First-principles data

baddeleyite-type hafnium oxide, V(O)–V(O) complex by hybrid DFT (HSE06) => (+1/0) thermodynamic transition level above the valence band edge 4.12 eV, (+1/0) thermodynamic transition level below the conduction band edge 1.57 eV, (0/−1) thermodynamic transition level above the valence band edge 4.91 eV, (0/−1) thermodynamic transition level below the conduction band edge 0.78 eV, (−1/−2) thermodynamic transition level above the valence band edge 5.30 eV, (−1/−2) thermodynamic transition level below the conduction band edge 0.39 eV
Ca5Ge3O11 (space group P-1), O vacancy, site 2i at 0.29 0.99 0.1 by r2SCAN with HSE06 band edges (remark: further charges may be stable) => (+2/0) thermodynamic transition level above the valence band edge 2.90 eV, (+2/0) thermodynamic transition level below the conduction band edge 2.30 eV
ZnBaGeSe4 (010) surface (space group Ama2, no. 40), top layer Se, then GeSe2 (out of ZnGeSe2), Zn (out of ZnGeSe2), Se and 2 Ba, from the bulk band edges by hybrid DFT (HSE06) => ionization potential 7.87 eV
YPSe2S2 (space group P-1, no. 2) by r2SCAN+rVV10 => layer height h from lowest to highest nucleus 5.20 angstrom, interlayer spacing in the crystal 7.00 angstrom, shortest interlayer contact distance d_min 3.61 angstrom
wurtzite gallium nitride, diffusion of interstitial titanium, 2+ charge state, unpaired electrons: 2 by hybrid DFT (HSE06) (remark: If the spin changes on the way, to 0 unpaired electrons, the barrier in r2SCAN could be as low as 1.26 eV; If the spin changes on the way, to 0 unpaired electrons, the barrier in HSE06 could be as low as 1.52 eV; this method missed its lab check) => migration barrier in the (0 0 1) plane 2.09 eV
ErNaCl4 (010) surface (space group P2/c, no. 13), top layer 2 Cl, then Na, from the bulk band edges by r2SCAN+rVV10 (remark: 4f levels left out) => EA 2.35 eV
HfZrO4 (space group Pc), Ta on Hf's site next to a vacancy of O, an ordered alloy by hybrid DFT (HSE06) (remark: some electrons of Ta_Hf–v_O(-5) may be the host's own; Ta_Hf–v_O(-5) may not be converged; some electrons of Ta_Hf(-4) may be the host's own) => pair binding energy (energy cost of separating the pair) for Fermi energy at the conduction band edge 0.44 eV
Bi4Rh7S4 (20-1) surface (space group C2/m, no. 12), top layer a half layer of Rh, then Bi by DFT (r2SCAN) => vacuum work function 4.40 eV
příbramite (copper antimony diselenide) (space group Pnma, no. 62), (001) facet, top layer CuSe, then Se, from the bulk band edges by r2SCAN+rVV10 => EA 4.77 eV [measured: CuSbSe2 (Pnma): electron affinity 3.84 eV (hydrazine solution-processed film, from valence band edge plus gap)]
MnPdTeO6 (space group P-31c), (0001) surface, ending in half a plane of Mn over 3 O, from the bulk band edges by r2SCAN+U => ionization potential 6.51 eV
Cd2MgSe2S (space group Cmc21, no. 36), V(Mg) defect by r2SCAN+rVV10 with HSE06 band edges => photoluminescence linewidth at 300 K for recombination of a conduction-band electron with the defect in charge state -1 0.37 eV
RuSr2O5 (100) surface (space group Pnma, no. 62), top layer 2 O, then Sr (out of SrRu), O, Ru (out of SrRu) and SrO by DFT (r2SCAN) => vacuum work function 4.53 eV
NaGaO2 (space group Pna21), Yb on Na's site by r2SCAN with HSE06 band edges (remark: further charges may be stable) => (+2/+1) thermodynamic transition level above the valence band edge 2.49 eV, (+2/+1) thermodynamic transition level below the conduction band edge 2.17 eV
PtCaSi3 (space group I4mm, no. 107), diffusion of interstitial silicon, path: the easiest that leads in all three directions by r2SCAN on a learned potential's paths => activation energy for migration in all three dimensions 1.35 eV
MgCa2O3 (space group P-3m1, no. 164), Li(Mg) defect by DD-RSH-CAM (remark: further charges may be stable) => (+1/0) thermodynamic transition level above the valence band edge 1.33 eV, (+1/0) thermodynamic transition level below the conduction band edge 6.21 eV, (0/−1) thermodynamic transition level above the valence band edge 1.83 eV, (0/−1) thermodynamic transition level below the conduction band edge 5.71 eV
RhCaB (space group P4/nmm, no. 129) by r2SCAN+rVV10 => layer height h from lowest to highest nucleus 4.60 angstrom, relaxation strain of the exfoliated layer -0.6 %, interlayer spacing in the crystal 7.95 angstrom, shortest interlayer contact distance d_min 4.20 angstrom
SnSrSiS4 (011) surface (space group P21/m, no. 11), top layer SnS2, then SrS by DFT (r2SCAN) => azimuthally averaged tensile surface stress 0.2 N/m
CdCu4Yb (111) surface (space group F-43m, no. 216), top layer 3 Cu, then Yb by DFT (r2SCAN) => vacuum work function 4.62 eV
xenotime YPO4 (space group I41/amd), S on O's site by hybrid DFT (HSE06) (remark: further charges may be stable) => (+4/+2) thermodynamic transition level above the valence band edge 0.01 eV, (+4/+2) thermodynamic transition level below the conduction band edge 7.82 eV, (+2/0) thermodynamic transition level above the valence band edge 1.60 eV, (+2/0) thermodynamic transition level below the conduction band edge 6.22 eV, (0/−2) thermodynamic transition level above the valence band edge 6.26 eV, (0/−2) thermodynamic transition level below the conduction band edge 1.56 eV
MnSr2Si2O7 (110) surface (space group P-421m, no. 113), top layer SiO, then 2 O, from the bulk band edges by hybrid DFT (HSE06) => ionization potential 5.64 eV
SrLaGa3O7 (space group Cmm2), Y on Sr's site, in the growth that favours it most by r2SCAN with HSE06 band edges => midgap formation energy -0.42 eV
VBaOF4 (100) surface (space group Fdd2, no. 43), top layer OF (out of OF3), then 2 F (out of OF3) and Ba2V2F2, from the bulk band edges by hybrid DFT (HSE06) => EA 3.30 eV
BaMo2P3O12 (space group R-3c, no. 167) by DFT (r2SCAN) => nearest-neighbour bond length d(P–O) 1.53 angstrom, nearest-neighbour bond length d(Mo–O) 2.03 angstrom, nearest-neighbour bond length d(Ba–O) 2.76 angstrom
IrCrCl6 (space group C2, no. 5) by r2SCAN+U+rVV10 => 1L electron affinity 4.82 eV, monolayer total magnetic moment 3 μB per formula unit, layer height h from lowest to highest nucleus 2.67 angstrom, relaxation strain of the exfoliated layer 0.0 %, interlayer spacing in the crystal 5.74 angstrom, shortest interlayer contact distance d_min 3.60 angstrom
Zn2TeO3Cl2 (space group Pccn, no. 56) by r2SCAN+rVV10 => E_exf 20.0 meV/Å², exfoliation energy per atom 49 meV per atom, monolayer ionization potential 7.46 eV, 1L electron affinity 3.46 eV
MoYC2 (001) surface (space group Pnma, no. 62), top layer C, then Mo by DFT (r2SCAN) => vacuum work function 4.43 eV
ordered GaSb0.125As0.875 (space group F-43m, no. 216), V(Sb)[0] defect, Sb-rich conditions by DFT (r2SCAN) => formation energy before geometry optimization 3.32 eV
Ba2LaCu2TaO8 (space group P4/mmm), (103) surface, ending in half a plane of O over O, from the bulk band edges by DFT (r2SCAN) => ionization potential 5.30 eV
Sr3GeO5 (space group P4/ncc, no. 130), F(O) defect, direct coordinates 0.25 0.25 0.21, Wyckoff symbol 4c by r2SCAN with HSE06 band edges => number of unpaired spins in charge state +1 0.00, number of unpaired spins in charge state 0 1, number of unpaired spins in charge state -1 0.00
Ba3MgGeN4 (space group Pnna), (100) surface, ending in 2 Ba over 2 N and 2 N by DFT (r2SCAN) (remark: The ionisation energy lies outside the usual range, so it may be wrong) => Ba surface-atom displacement along the outward normal, referenced to the slab center 0.43 angstrom
CHKN2 (potassium hydrogen cyanamide) (space group P212121, no. 19), (011) facet, top layer H, then H and N, from the bulk band edges by hybrid DFT (HSE06) => EA 0.33 eV
In4IrBa (space group Pmma, no. 51), V(Ir)[0] defect, Ir-rich conditions by DFT (r2SCAN) => formation energy before geometry optimization 1.53 eV, ΔM_tot 0.0 μ_B